DFT results

- LaAu2Zn4 [Cmmm]: r²SCAN free-carrier plasma energy without interband screening 5.89 eV, lowest unscreened intraband plasma energy over electric-field directions 3.99 eV, energy of the lowest plasmon mode 11.58 eV, quasi-static Q_LSPR (−ε1/ε2) at 633 nm 0.33, solar absorptance αs (opaque) 31 %, luminous transmittance of a 10 nm thick film 21 %
- ordered TlI0.6Br0.4 [C2/m]: r²SCAN+rVV10 mean Bader effective charge QB of Tl 0.62 e, mean Bader effective charge QB of I -0.59 e, mean Bader effective charge QB of Br -0.67 e
- In2WO6 [P2_12_12_1]: r²SCAN B/G 2.69, longitudinal speed of sound 5.69 km/s, transverse speed of sound 2.84 km/s, average sound speed v_avg 3.18 km/s, Debye temperature (ΘD) 411 K, κ_min 1.2 W/mK
- CsPaPuO6 [Imma]: r²SCAN computed band gap Eg 0.7 eV
- Ba2InGa4Sn3 [P-4m2]: r²SCAN Bader volume averaged over Ba sites 28.5 Å3, Bader volume averaged over In sites 28.1 Å3, Bader volume averaged over Ga sites 23.4 Å3, Bader volume averaged over Sn sites 30.8 Å3
- dimagnesium iron hexahydride [Fm-3m]: r²SCAN Bader volume averaged over Mg sites 5.4 Å3, Bader volume averaged over Fe sites 11.5 Å3, Bader volume averaged over H sites 7.0 Å3
- ordered Ga1.5Al0.5O3 [P-1]: r²SCAN effective mass of electrons at an angle of 31° to the normal of the ab plane 0.30 m_e, electron effective mass me* at 40° from a 0.31 m_e, electron effective mass at 43° from the normal to the ac plane 0.32 m_e
- BiFeIn2O6 [R3]: r²SCAN+U density of states effective mass for electrons 13 m_e, effective density of states for electrons at T = 300 K 1.1e+21 cm^-3, energy of the next same-spin conduction band above the lowest conduction band 0.01 eV, mh* 2.8 m_e, hole density-of-states effective mass 3.3 m_e, effective valence band density of states (300 K) 1.5e+20 cm^-3